Relaxed structures from a DFT study of an adlayer of NO on Al-terminated Ni2Al3(10-11)

They can include metastable forms and reference structures, such as a clean host or a free molecule. Learned potentials proposed many of the starting structures, and made any amorphous part.

A slab (Al60N7Ni30O7), relaxed in rev-vdW-DF2 with the first 50 atoms held:
104
Lattice="11.7163 0 0 -5.5533 10.3166 0 0 0 25" pbc="T T F"
Al 5.361 1.13 6
Al 1.908 3.193 6
Al -1.546 5.256 6
Al 6.716 7.32 6
Al 3.262 9.383 6
Al 2.685 0.572 6.107
Al 8.154 1.882 6.054
Al -0.769 2.635 6.107
Al 4.7 3.946 6.054
Al 7.493 4.698 6.107
Al 1.246 6.009 6.054
Al 4.039 6.762 6.107
Al -2.208 8.072 6.054
Al 0.585 8.825 6.107
Al 6.055 10.136 6.054
Ni 9.837 0.777 7.418
Ni 6.383 2.841 7.418
Ni 2.929 4.904 7.418
Ni -0.524 6.967 7.418
Ni -3.978 9.031 7.418
Ni 7.162 0.221 7.528
Ni 3.708 2.284 7.528
Ni 0.254 4.348 7.528
Ni -3.2 6.411 7.528
Ni 5.063 8.474 7.528
Al 2.598 0.427 8.839
Al -0.856 2.49 8.839
Al 7.407 4.553 8.839
Al 3.953 6.617 8.839
Al 0.499 8.68 8.839
Al 5.391 1.179 8.892
Al 8.184 1.932 8.946
Al 1.937 3.243 8.892
Al 4.73 3.995 8.946
Al -1.517 5.306 8.892
Al 1.276 6.059 8.946
Al 6.746 7.369 8.892
Al -2.178 8.122 8.946
Al 3.292 9.433 8.892
Al 6.085 10.185 8.946
Ni 7.074 0.074 10.257
Ni 3.62 2.138 10.257
Ni 0.166 4.201 10.257
Ni -3.287 6.264 10.257
Ni 4.975 8.328 10.257
Ni 0.945 1.582 10.366
Ni 9.207 3.645 10.366
Ni 5.753 5.708 10.366
Ni 2.299 7.771 10.366
Ni -1.155 9.835 10.366
Al 4.672 3.876 11.616
Al 2.637 0.436 11.668
Al 8.13 1.776 11.653
Al -0.858 2.506 11.672
Al 7.428 4.597 11.736
Al 1.13 5.892 11.682
Al -2.281 7.983 11.674
Al 0.503 8.689 11.684
Al 5.976 10.002 11.665
Al 5.432 1.238 11.75
Al 1.968 3.268 11.823
Al -1.524 5.316 11.848
Al 4.001 6.713 11.767
Al 6.786 7.405 11.808
Al 3.277 9.458 11.819
Ni 0.846 1.405 12.943
Ni 3.005 4.967 13.048
Ni 9.916 0.837 13.148
Ni -0.536 7.084 13.097
Ni 2.134 7.533 13.08
Ni -1.209 9.697 13.133
Ni 6.503 2.913 13.19
Ni 9.177 3.461 13.185
Ni -3.931 9.186 13.23
Ni 5.585 5.57 13.292
Al 4.524 3.567 14.298
Al 5.535 1.091 14.44
Al 2.688 0.653 14.465
Al 8.187 1.776 14.516
Al -0.55 2.752 14.471
Al 7.358 4.581 14.522
Al 6.6 7.391 14.523
Al 0.613 8.749 14.532
Al 3.198 9.477 14.57
Al 5.973 10.163 14.642
Al 3.779 6.532 14.749
Al -2.423 8.136 14.672
N 1.31 1.93 14.816
Al 1.017 6.077 14.835
Al -1.556 5.178 14.889
N -0.99 6.994 15.022
N 6.943 0.05 15.104
N 3.97 1.778 15.171
N 0.142 4.383 15.178
Al 1.936 3.726 15.314
N 4.156 8.187 15.503
O 2.538 5.484 15.644
N 8.468 5.546 15.599
O -3.628 7.028 15.573
O 5.632 8.582 15.561
O 0.093 1.413 15.684
O 0.236 7.459 15.84
O 8.18 0.542 15.895
O 3.637 3.115 15.87

A slab (Al60N10Ni30O10), relaxed in rev-vdW-DF2 with the first 50 atoms held:
110
Lattice="11.7163 0 0 -5.5533 10.3166 0 0 0 25" pbc="T T F"
Al 5.361 1.13 6
Al 1.908 3.193 6
Al -1.546 5.256 6
Al 6.716 7.32 6
Al 3.262 9.383 6
Al 2.685 0.572 6.107
Al 8.154 1.882 6.054
Al -0.769 2.635 6.107
Al 4.7 3.946 6.054
Al 7.493 4.698 6.107
Al 1.246 6.009 6.054
Al 4.039 6.762 6.107
Al -2.208 8.072 6.054
Al 0.585 8.825 6.107
Al 6.055 10.136 6.054
Ni 9.837 0.777 7.418
Ni 6.383 2.841 7.418
Ni 2.929 4.904 7.418
Ni -0.524 6.967 7.418
Ni -3.978 9.031 7.418
Ni 7.162 0.221 7.528
Ni 3.708 2.284 7.528
Ni 0.254 4.348 7.528
Ni -3.2 6.411 7.528
Ni 5.063 8.474 7.528
Al 2.598 0.427 8.839
Al -0.856 2.49 8.839
Al 7.407 4.553 8.839
Al 3.953 6.617 8.839
Al 0.499 8.68 8.839
Al 5.391 1.179 8.892
Al 8.184 1.932 8.946
Al 1.937 3.243 8.892
Al 4.73 3.995 8.946
Al -1.517 5.306 8.892
Al 1.276 6.059 8.946
Al 6.746 7.369 8.892
Al -2.178 8.122 8.946
Al 3.292 9.433 8.892
Al 6.085 10.185 8.946
Ni 7.074 0.074 10.257
Ni 3.62 2.138 10.257
Ni 0.166 4.201 10.257
Ni -3.287 6.264 10.257
Ni 4.975 8.328 10.257
Ni 0.945 1.582 10.366
Ni 9.207 3.645 10.366
Ni 5.753 5.708 10.366
Ni 2.299 7.771 10.366
Ni -1.155 9.835 10.366
Al -2.263 7.973 11.629
Al 2.633 0.479 11.675
Al 8.154 1.763 11.661
Al -0.828 2.542 11.703
Al 4.611 3.809 11.741
Al 7.413 4.541 11.666
Al -1.477 5.362 11.697
Al 1.164 5.939 11.695
Al 3.922 6.633 11.723
Al 6.788 7.42 11.732
Al 5.97 10.007 11.69
Al 5.452 1.23 11.76
Al 0.553 8.736 11.758
Al 3.307 9.445 11.83
Al 1.944 3.322 11.85
Ni 0.875 1.353 12.984
Ni 5.632 5.536 12.983
Ni -1.283 9.689 13.044
Ni 9.919 0.941 13.13
Ni 6.561 2.868 13.113
Ni 9.123 3.507 13.143
Ni -0.549 7.109 13.089
Ni -3.84 9.108 13.072
Ni 2.135 7.591 13.22
Ni 2.955 5.019 13.288
Al -1.623 5.284 14.403
Al 6.522 7.57 14.425
Al -0.742 2.623 14.634
Al 7.52 4.506 14.611
Al 3.989 6.723 14.647
Al 3.364 9.435 14.622
Al 2.637 0.613 14.681
Al 5.563 1.224 14.712
Al 1.103 5.918 14.698
N 0.973 1.91 14.833
N 3.796 2.091 14.799
N 7.34 0.401 14.86
Al 4.584 3.945 14.905
N 6.228 5.8 14.853
Al 0.744 8.674 14.931
N -0.713 9.845 14.907
Al 8.36 1.97 15.005
Al 2.068 3.435 15.002
N -0.109 4.357 14.976
N -1.283 7.029 14.964
N 4.879 8.33 14.995
N 10.193 0.534 15.083
N 6.185 2.958 15.107
Al -2.663 8.292 15.064
Al 6.089 9.729 15.555
O 1.185 0.751 15.834
O 5.021 5.553 15.768
O 0.038 7.156 15.772
O -4.317 8.405 15.831
O -1.905 9.759 15.813
O 9.929 1.818 15.949
O 7.417 3.253 15.981
O 1.019 4.581 16.03
O 2.015 9.546 15.953
O 3.484 3.003 16.088

A slab (Al60N10Ni30O10), relaxed in rev-vdW-DF2 with the first 50 atoms held:
110
Lattice="11.7163 0 0 -5.5533 10.3166 0 0 0 25" pbc="T T F"
Al 5.361 1.13 6
Al 1.908 3.193 6
Al -1.546 5.256 6
Al 6.716 7.32 6
Al 3.262 9.383 6
Al 2.685 0.572 6.107
Al 8.154 1.882 6.054
Al -0.769 2.635 6.107
Al 4.7 3.946 6.054
Al 7.493 4.698 6.107
Al 1.246 6.009 6.054
Al 4.039 6.762 6.107
Al -2.208 8.072 6.054
Al 0.585 8.825 6.107
Al 6.055 10.136 6.054
Ni 9.837 0.777 7.418
Ni 6.383 2.841 7.418
Ni 2.929 4.904 7.418
Ni -0.524 6.967 7.418
Ni -3.978 9.031 7.418
Ni 7.162 0.221 7.528
Ni 3.708 2.284 7.528
Ni 0.254 4.348 7.528
Ni -3.2 6.411 7.528
Ni 5.063 8.474 7.528
Al 2.598 0.427 8.839
Al -0.856 2.49 8.839
Al 7.407 4.553 8.839
Al 3.953 6.617 8.839
Al 0.499 8.68 8.839
Al 5.391 1.179 8.892
Al 8.184 1.932 8.946
Al 1.937 3.243 8.892
Al 4.73 3.995 8.946
Al -1.517 5.306 8.892
Al 1.276 6.059 8.946
Al 6.746 7.369 8.892
Al -2.178 8.122 8.946
Al 3.292 9.433 8.892
Al 6.085 10.185 8.946
Ni 7.074 0.074 10.257
Ni 3.62 2.138 10.257
Ni 0.166 4.201 10.257
Ni -3.287 6.264 10.257
Ni 4.975 8.328 10.257
Ni 0.945 1.582 10.366
Ni 9.207 3.645 10.366
Ni 5.753 5.708 10.366
Ni 2.299 7.771 10.366
Ni -1.155 9.835 10.366
Al 2.602 0.412 11.67
Al 8.131 1.77 11.668
Al -0.83 2.523 11.694
Al 4.631 3.842 11.692
Al 7.43 4.579 11.699
Al 1.163 5.928 11.665
Al 3.928 6.613 11.676
Al -2.298 7.961 11.694
Al 0.539 8.74 11.717
Al 5.99 9.992 11.695
Al 5.439 1.236 11.761
Al 1.953 3.293 11.838
Al -1.498 5.348 11.762
Al 6.757 7.419 11.814
Al 3.309 9.435 11.839
Ni 0.888 1.344 12.988
Ni -1.278 9.695 13.018
Ni 9.904 0.899 13.076
Ni 6.5 2.914 13.101
Ni 9.138 3.485 13.103
Ni 5.637 5.547 13.141
Ni -0.44 7.1 13.067
Ni 2.148 7.622 13.136
Ni 2.901 5 13.246
Ni -3.888 9.124 13.232
Al 3.998 6.675 14.398
Al 7.413 4.594 14.523
Al -1.62 5.351 14.526
Al -0.769 2.645 14.618
Al 4.568 3.847 14.603
Al 6.859 7.261 14.558
Al 2.693 0.522 14.746
Al 1.138 5.934 14.726
Al 5.57 1.237 14.751
N 0.958 1.915 14.828
N 3.792 2.057 14.793
Al 3.293 9.447 14.795
N 7.324 0.466 14.851
N 10.171 0.481 14.945
Al 8.332 2.062 14.944
Al 0.793 8.726 14.889
N -0.709 9.846 14.866
Al 6.288 9.95 14.943
Al 2.025 3.442 14.988
N -0.108 4.351 14.978
N 8.429 6.06 14.978
N -0.882 7.038 14.951
Al -2.397 8.134 14.982
N 6.141 2.966 15.178
N 4.389 8.089 15.437
O 5.825 8.339 15.709
O 0.347 7.231 15.847
O -1.862 9.669 15.845
O 1.236 0.784 15.872
O 9.905 1.73 15.867
O 7.386 3.356 15.926
O 3.503 3.072 15.988
O 1.034 4.582 16.035
O -3.569 7.151 16.015
O 1.914 9.684 16.012

A slab (Al60N10Ni30O10), relaxed in rev-vdW-DF2 with the first 50 atoms held:
110
Lattice="11.7163 0 0 -5.5533 10.3166 0 0 0 25" pbc="T T F"
Al 5.361 1.13 6
Al 1.908 3.193 6
Al -1.546 5.256 6
Al 6.716 7.32 6
Al 3.262 9.383 6
Al 2.685 0.572 6.107
Al 8.154 1.882 6.054
Al -0.769 2.635 6.107
Al 4.7 3.946 6.054
Al 7.493 4.698 6.107
Al 1.246 6.009 6.054
Al 4.039 6.762 6.107
Al -2.208 8.072 6.054
Al 0.585 8.825 6.107
Al 6.055 10.136 6.054
Ni 9.837 0.777 7.418
Ni 6.383 2.841 7.418
Ni 2.929 4.904 7.418
Ni -0.524 6.967 7.418
Ni -3.978 9.031 7.418
Ni 7.162 0.221 7.528
Ni 3.708 2.284 7.528
Ni 0.254 4.348 7.528
Ni -3.2 6.411 7.528
Ni 5.063 8.474 7.528
Al 2.598 0.427 8.839
Al -0.856 2.49 8.839
Al 7.407 4.553 8.839
Al 3.953 6.617 8.839
Al 0.499 8.68 8.839
Al 5.391 1.179 8.892
Al 8.184 1.932 8.946
Al 1.937 3.243 8.892
Al 4.73 3.995 8.946
Al -1.517 5.306 8.892
Al 1.276 6.059 8.946
Al 6.746 7.369 8.892
Al -2.178 8.122 8.946
Al 3.292 9.433 8.892
Al 6.085 10.185 8.946
Ni 7.074 0.074 10.257
Ni 3.62 2.138 10.257
Ni 0.166 4.201 10.257
Ni -3.287 6.264 10.257
Ni 4.975 8.328 10.257
Ni 0.945 1.582 10.366
Ni 9.207 3.645 10.366
Ni 5.753 5.708 10.366
Ni 2.299 7.771 10.366
Ni -1.155 9.835 10.366
Al 8.101 1.793 11.639
Al 1.2 5.935 11.637
Al 2.597 0.41 11.731
Al -0.843 2.524 11.655
Al 1.951 3.32 11.717
Al 4.636 3.78 11.701
Al 7.439 4.583 11.707
Al -1.482 5.381 11.717
Al 3.931 6.632 11.67
Al -2.296 7.966 11.72
Al 0.538 8.735 11.741
Al 5.992 9.999 11.726
Al 5.43 1.203 11.784
Al 3.33 9.47 11.803
Al 6.771 7.413 11.86
Ni 0.841 1.419 13.003
Ni 5.567 5.493 12.982
Ni 9.868 0.989 13.079
Ni 6.524 2.893 13.123
Ni 9.124 3.491 13.117
Ni -0.377 7.045 13.118
Ni 2.218 7.65 13.12
Ni -1.281 9.643 13.083
Ni 2.967 4.966 13.22
Ni -3.923 9.105 13.3
Al -1.533 5.228 14.441
Al 2.221 3.152 14.474
Al 1.266 5.888 14.52
Al 4.046 6.754 14.483
Al 7.414 4.643 14.623
Al 3.254 9.546 14.627
Al 5.451 1.176 14.68
Al -0.911 2.682 14.659
N 7.243 0.45 14.837
N 3.639 1.884 14.797
Al 2.601 0.297 14.913
N 0.806 2.041 14.865
N 5.972 5.865 14.864
N -3.157 6.078 14.86
Al -2.234 7.933 14.899
N 4.748 8.404 14.895
Al 6.083 9.998 14.908
N 10.037 0.648 15.003
Al 8.219 2.048 14.977
Al 6.873 7.512 14.993
Al 0.816 8.591 14.963
N -0.695 9.719 14.97
N 6.027 2.965 15.071
Al 4.523 4.066 15.064
N -0.688 6.795 15.079
O 1.075 0.875 15.821
O 7.259 3.325 15.933
O 4.771 5.688 15.866
O 0.585 6.98 15.907
O -1.868 9.458 15.908
O 9.77 1.853 15.957
O 3.353 2.987 15.968
O 1.959 9.624 15.966
O -3.395 7.059 16.059
O 5.803 8.574 16.065

A slab (Al60N11Ni30O11), relaxed in rev-vdW-DF2 with the first 50 atoms held:
112
Lattice="11.7163 0 0 -5.5533 10.3166 0 0 0 25" pbc="T T F"
Al 5.361 1.13 6
Al 1.908 3.193 6
Al -1.546 5.256 6
Al 6.716 7.32 6
Al 3.262 9.383 6
Al 2.685 0.572 6.107
Al 8.154 1.882 6.054
Al -0.769 2.635 6.107
Al 4.7 3.946 6.054
Al 7.493 4.698 6.107
Al 1.246 6.009 6.054
Al 4.039 6.762 6.107
Al -2.208 8.072 6.054
Al 0.585 8.825 6.107
Al 6.055 10.136 6.054
Ni 9.837 0.777 7.418
Ni 6.383 2.841 7.418
Ni 2.929 4.904 7.418
Ni -0.524 6.967 7.418
Ni -3.978 9.031 7.418
Ni 7.162 0.221 7.528
Ni 3.708 2.284 7.528
Ni 0.254 4.348 7.528
Ni -3.2 6.411 7.528
Ni 5.063 8.474 7.528
Al 2.598 0.427 8.839
Al -0.856 2.49 8.839
Al 7.407 4.553 8.839
Al 3.953 6.617 8.839
Al 0.499 8.68 8.839
Al 5.391 1.179 8.892
Al 8.184 1.932 8.946
Al 1.937 3.243 8.892
Al 4.73 3.995 8.946
Al -1.517 5.306 8.892
Al 1.276 6.059 8.946
Al 6.746 7.369 8.892
Al -2.178 8.122 8.946
Al 3.292 9.433 8.892
Al 6.085 10.185 8.946
Ni 7.074 0.074 10.257
Ni 3.62 2.138 10.257
Ni 0.166 4.201 10.257
Ni -3.287 6.264 10.257
Ni 4.975 8.328 10.257
Ni 0.945 1.582 10.366
Ni 9.207 3.645 10.366
Ni 5.753 5.708 10.366
Ni 2.299 7.771 10.366
Ni -1.155 9.835 10.366
Al 8.12 1.795 11.646
Al 2.586 0.388 11.69
Al -0.831 2.543 11.692
Al 4.6 3.791 11.718
Al 7.431 4.578 11.697
Al 1.193 5.919 11.666
Al 3.918 6.619 11.677
Al -2.29 7.96 11.711
Al 0.554 8.748 11.727
Al 5.975 9.989 11.714
Al 5.439 1.227 11.766
Al 1.937 3.293 11.836
Al -1.486 5.36 11.755
Al 6.774 7.412 11.849
Al 3.316 9.459 11.818
Ni 0.866 1.339 12.986
Ni 5.57 5.5 12.961
Ni -1.276 9.686 13.031
Ni 9.873 0.969 13.069
Ni 6.531 2.903 13.112
Ni 9.117 3.513 13.108
Ni -0.387 7.101 13.065
Ni 2.936 4.986 13.231
Ni 2.194 7.628 13.151
Ni -3.922 9.097 13.276
Al -1.55 5.346 14.503
Al 4.011 6.693 14.522
Al -0.795 2.652 14.624
Al 7.435 4.658 14.63
Al 5.501 1.244 14.733
Al 1.178 5.899 14.713
Al 3.28 9.542 14.654
Al 2.648 0.444 14.797
N 7.285 0.495 14.848
N 0.901 1.885 14.832
N 3.715 2.011 14.825
N 5.963 5.832 14.842
Al 2.033 3.354 14.932
Al 4.499 3.947 14.934
N -0.055 4.328 14.927
N -3.184 6.125 14.907
Al -2.325 8.05 14.927
N 4.71 8.349 14.92
Al 0.806 8.719 14.896
N -0.706 9.825 14.89
Al 6.131 9.966 14.941
N 10.087 0.619 14.983
Al 8.292 2.087 14.966
N -0.768 7.009 14.966
Al 6.838 7.477 14.971
N 6.107 2.996 15.066
O 1.163 0.759 15.846
O 4.787 5.57 15.802
O -1.864 9.591 15.84
O 9.854 1.847 15.912
O 7.323 3.348 15.94
O 0.458 7.211 15.867
O 1.069 4.531 15.994
O 1.967 9.678 15.963
O 3.425 2.963 16.073
O -3.436 7.12 16.084
O 5.781 8.535 16.055

A slab (Al60N11Ni30O11), relaxed in rev-vdW-DF2 with the first 50 atoms held:
112
Lattice="11.7163 0 0 -5.5533 10.3166 0 0 0 25" pbc="T T F"
Al 5.361 1.13 6
Al 1.908 3.193 6
Al -1.546 5.256 6
Al 6.716 7.32 6
Al 3.262 9.383 6
Al 2.685 0.572 6.107
Al 8.154 1.882 6.054
Al -0.769 2.635 6.107
Al 4.7 3.946 6.054
Al 7.493 4.698 6.107
Al 1.246 6.009 6.054
Al 4.039 6.762 6.107
Al -2.208 8.072 6.054
Al 0.585 8.825 6.107
Al 6.055 10.136 6.054
Ni 9.837 0.777 7.418
Ni 6.383 2.841 7.418
Ni 2.929 4.904 7.418
Ni -0.524 6.967 7.418
Ni -3.978 9.031 7.418
Ni 7.162 0.221 7.528
Ni 3.708 2.284 7.528
Ni 0.254 4.348 7.528
Ni -3.2 6.411 7.528
Ni 5.063 8.474 7.528
Al 2.598 0.427 8.839
Al -0.856 2.49 8.839
Al 7.407 4.553 8.839
Al 3.953 6.617 8.839
Al 0.499 8.68 8.839
Al 5.391 1.179 8.892
Al 8.184 1.932 8.946
Al 1.937 3.243 8.892
Al 4.73 3.995 8.946
Al -1.517 5.306 8.892
Al 1.276 6.059 8.946
Al 6.746 7.369 8.892
Al -2.178 8.122 8.946
Al 3.292 9.433 8.892
Al 6.085 10.185 8.946
Ni 7.074 0.074 10.257
Ni 3.62 2.138 10.257
Ni 0.166 4.201 10.257
Ni -3.287 6.264 10.257
Ni 4.975 8.328 10.257
Ni 0.945 1.582 10.366
Ni 9.207 3.645 10.366
Ni 5.753 5.708 10.366
Ni 2.299 7.771 10.366
Ni -1.155 9.835 10.366
Al 8.105 1.807 11.65
Al 2.58 0.384 11.691
Al -0.833 2.556 11.713
Al 4.608 3.795 11.699
Al 7.442 4.576 11.705
Al 1.203 5.919 11.656
Al 3.932 6.629 11.669
Al -2.281 7.944 11.715
Al 0.538 8.736 11.73
Al 5.971 9.995 11.715
Al 5.43 1.218 11.768
Al 1.946 3.303 11.796
Al -1.492 5.334 11.809
Al 6.776 7.413 11.844
Al 3.322 9.483 11.8
Ni 0.854 1.357 12.968
Ni 5.579 5.494 12.965
Ni -1.294 9.673 13.039
Ni 9.863 0.992 13.086
Ni 6.493 2.91 13.11
Ni 9.108 3.486 13.149
Ni -0.361 7.049 13.086
Ni 2.222 7.673 13.121
Ni 2.964 4.991 13.205
Ni -3.929 9.091 13.271
Al 4.049 6.687 14.501
Al 7.44 4.651 14.631
Al 3.262 9.497 14.639
Al 5.416 1.242 14.693
Al 2.04 3.293 14.734
Al -1.54 5.278 14.658
Al 1.307 6.093 14.679
Al 2.599 0.385 14.831
N 7.212 0.449 14.783
N 0.807 1.906 14.783
N 3.617 1.994 14.81
N 5.979 5.835 14.849
Al 8.183 2.048 14.945
Al -0.919 2.591 14.924
N -3.174 6.129 14.886
Al -2.296 7.991 14.893
N 4.726 8.341 14.909
Al 0.787 8.784 14.88
N -0.761 9.819 14.918
Al 6.082 9.956 14.91
N 10.018 0.585 14.986
Al 4.462 3.988 14.992
N -0.706 6.957 14.98
Al 6.854 7.484 14.988
N 6.031 2.984 15.059
O 0.901 4.546 15.499
N -0.546 4.186 15.745
O 1.094 0.783 15.817
O 4.811 5.598 15.829
O 7.242 3.33 15.929
O 0.486 7.267 15.888
O -1.908 9.534 15.856
O 9.634 1.69 16.015
O 3.326 2.986 16.04
O 1.963 9.69 15.958
O -3.423 7.118 16.088
O 5.781 8.535 16.057

A slab (Al60N11Ni30O11), relaxed in rev-vdW-DF2 with the first 50 atoms held:
112
Lattice="11.7163 0 0 -5.5533 10.3166 0 0 0 25" pbc="T T F"
Al 5.361 1.13 6
Al 1.908 3.193 6
Al -1.546 5.256 6
Al 6.716 7.32 6
Al 3.262 9.383 6
Al 2.685 0.572 6.107
Al 8.154 1.882 6.054
Al -0.769 2.635 6.107
Al 4.7 3.946 6.054
Al 7.493 4.698 6.107
Al 1.246 6.009 6.054
Al 4.039 6.762 6.107
Al -2.208 8.072 6.054
Al 0.585 8.825 6.107
Al 6.055 10.136 6.054
Ni 9.837 0.777 7.418
Ni 6.383 2.841 7.418
Ni 2.929 4.904 7.418
Ni -0.524 6.967 7.418
Ni -3.978 9.031 7.418
Ni 7.162 0.221 7.528
Ni 3.708 2.284 7.528
Ni 0.254 4.348 7.528
Ni -3.2 6.411 7.528
Ni 5.063 8.474 7.528
Al 2.598 0.427 8.839
Al -0.856 2.49 8.839
Al 7.407 4.553 8.839
Al 3.953 6.617 8.839
Al 0.499 8.68 8.839
Al 5.391 1.179 8.892
Al 8.184 1.932 8.946
Al 1.937 3.243 8.892
Al 4.73 3.995 8.946
Al -1.517 5.306 8.892
Al 1.276 6.059 8.946
Al 6.746 7.369 8.892
Al -2.178 8.122 8.946
Al 3.292 9.433 8.892
Al 6.085 10.185 8.946
Ni 7.074 0.074 10.257
Ni 3.62 2.138 10.257
Ni 0.166 4.201 10.257
Ni -3.287 6.264 10.257
Ni 4.975 8.328 10.257
Ni 0.945 1.582 10.366
Ni 9.207 3.645 10.366
Ni 5.753 5.708 10.366
Ni 2.299 7.771 10.366
Ni -1.155 9.835 10.366
Al 8.111 1.796 11.647
Al 2.589 0.381 11.68
Al -0.819 2.541 11.694
Al 4.594 3.786 11.728
Al 7.424 4.58 11.708
Al -1.491 5.363 11.745
Al 1.181 5.923 11.668
Al 3.925 6.643 11.671
Al -2.295 7.956 11.702
Al 0.549 8.749 11.717
Al 5.981 9.992 11.717
Al 5.435 1.221 11.766
Al 1.942 3.29 11.841
Al 3.319 9.468 11.812
Al 6.771 7.41 11.851
Ni 0.901 1.331 12.999
Ni 5.54 5.507 12.977
Ni -1.281 9.675 13.015
Ni 9.871 0.975 13.065
Ni 6.505 2.892 13.118
Ni 9.121 3.504 13.099
Ni -0.395 7.106 13.06
Ni 2.93 5.017 13.211
Ni 2.187 7.646 13.155
Ni -3.916 9.089 13.278
Al -1.547 5.314 14.474
Al 3.996 6.771 14.495
Al -0.791 2.618 14.622
Al 7.422 4.64 14.628
Al 5.518 1.226 14.728
Al 1.144 5.993 14.731
Al 3.292 9.563 14.651
N 0.922 1.856 14.841
N 5.958 5.856 14.845
Al 2.621 0.348 14.853
N 7.29 0.497 14.852
Al 1.864 3.455 14.942
N -0.034 4.316 14.883
N -3.177 6.081 14.915
Al -2.317 7.99 14.887
N 4.759 8.399 14.886
Al 0.834 8.764 14.895
N -0.713 9.801 14.856
Al 6.119 9.976 14.933
N 10.084 0.645 14.994
Al 8.302 2.089 14.957
N 6.075 3.008 15.045
Al 4.573 4.133 15.025
N -0.752 6.971 14.97
Al 6.843 7.494 14.97
O 3.779 1.725 15.11
N 3.398 2.973 15.821
O -1.84 9.501 15.834
O 1.151 0.743 15.877
O 9.85 1.872 15.932
O 7.314 3.324 15.934
O 4.734 5.735 15.867
O 0.432 7.293 15.891
O 1.035 4.66 16.037
O 1.999 9.687 15.986
O -3.433 7.09 16.069
O 5.791 8.547 16.062

A slab (Al60N12Ni30O12), relaxed in rev-vdW-DF2 with the first 50 atoms held:
114
Lattice="11.7163 0 0 -5.5533 10.3166 0 0 0 25" pbc="T T F"
Al 5.361 1.13 6
Al 1.908 3.193 6
Al -1.546 5.256 6
Al 6.716 7.32 6
Al 3.262 9.383 6
Al 2.685 0.572 6.107
Al 8.154 1.882 6.054
Al -0.769 2.635 6.107
Al 4.7 3.946 6.054
Al 7.493 4.698 6.107
Al 1.246 6.009 6.054
Al 4.039 6.762 6.107
Al -2.208 8.072 6.054
Al 0.585 8.825 6.107
Al 6.055 10.136 6.054
Ni 9.837 0.777 7.418
Ni 6.383 2.841 7.418
Ni 2.929 4.904 7.418
Ni -0.524 6.967 7.418
Ni -3.978 9.031 7.418
Ni 7.162 0.221 7.528
Ni 3.708 2.284 7.528
Ni 0.254 4.348 7.528
Ni -3.2 6.411 7.528
Ni 5.063 8.474 7.528
Al 2.598 0.427 8.839
Al -0.856 2.49 8.839
Al 7.407 4.553 8.839
Al 3.953 6.617 8.839
Al 0.499 8.68 8.839
Al 5.391 1.179 8.892
Al 8.184 1.932 8.946
Al 1.937 3.243 8.892
Al 4.73 3.995 8.946
Al -1.517 5.306 8.892
Al 1.276 6.059 8.946
Al 6.746 7.369 8.892
Al -2.178 8.122 8.946
Al 3.292 9.433 8.892
Al 6.085 10.185 8.946
Ni 7.074 0.074 10.257
Ni 3.62 2.138 10.257
Ni 0.166 4.201 10.257
Ni -3.287 6.264 10.257
Ni 4.975 8.328 10.257
Ni 0.945 1.582 10.366
Ni 9.207 3.645 10.366
Ni 5.753 5.708 10.366
Ni 2.299 7.771 10.366
Ni -1.155 9.835 10.366
Al 8.107 1.794 11.64
Al 2.588 0.397 11.682
Al -0.837 2.548 11.702
Al 4.58 3.81 11.711
Al 7.427 4.569 11.691
Al 1.21 5.916 11.667
Al 3.936 6.648 11.719
Al -2.265 7.947 11.715
Al 0.556 8.734 11.734
Al 5.969 9.996 11.702
Al 5.429 1.23 11.756
Al 1.939 3.31 11.839
Al -1.486 5.343 11.781
Al 6.788 7.416 11.832
Al 3.311 9.467 11.803
Ni 0.855 1.359 12.96
Ni 5.57 5.495 12.963
Ni -1.273 9.69 13.022
Ni 9.866 0.965 13.065
Ni 6.489 2.904 13.101
Ni 9.098 3.47 13.106
Ni -0.331 7.046 13.085
Ni 2.215 7.624 13.169
Ni -3.92 9.123 13.24
Ni 2.924 5.049 13.276
Al 7.51 4.628 14.615
Al -1.531 5.342 14.553
Al 3.313 9.433 14.623
Al 5.444 1.244 14.713
N 7.237 0.418 14.773
Al 2.606 0.461 14.783
N 0.834 1.956 14.762
N 3.652 2.046 14.805
Al -0.917 2.608 14.833
N 6.045 5.772 14.811
N -3.178 6.157 14.78
Al 4.023 6.656 14.773
N 4.865 8.318 14.819
Al 8.209 2.02 14.914
Al 2.01 3.398 14.858
Al 4.494 3.925 14.941
N -0.793 7.039 14.939
Al 6.81 7.473 14.908
Al -2.365 8.049 14.866
Al 0.779 8.826 14.859
N -0.777 9.853 14.9
Al 6.139 9.968 14.937
N 10.052 0.544 14.957
Al 1.363 6.173 15.043
N 6.089 2.957 15.055
N -0.564 4.218 15.594
O 0.872 4.577 15.74
O 1.123 0.836 15.814
O 4.989 5.457 15.837
O -1.935 9.588 15.82
O 7.299 3.308 15.912
O 0.269 7.398 15.915
O 2.008 9.68 15.938
O 9.685 1.663 15.953
O -3.456 7.098 16.004
O 3.349 2.991 16.064
O 5.836 8.547 16.067
N 2.775 6.736 16.261
O 2.785 6.988 17.451
